Calculated properties

[TiF6]²⁻ in aqueous solution, oct., spin mult. 1 by ωB97M-V/SMD//B3LYP-D4 with no outer waters → WBI of the Ti-F bond 0.62
[TiF(OH)3(H2O)2] species in an aqueous medium, distorted octahedral structure, 2S + 1 = 1 by ωB97M-V/SMD//B3LYP-D4 with no outer waters → WBI of the Ti-F bond 0.64, smallest Wiberg bond order among the Ti–OH bonds 0.83, maximum Ti–OH Wiberg bond index 0.99, minimum Ti–water Wiberg bond order 0.19, largest Ti–water Wiberg bond order 0.24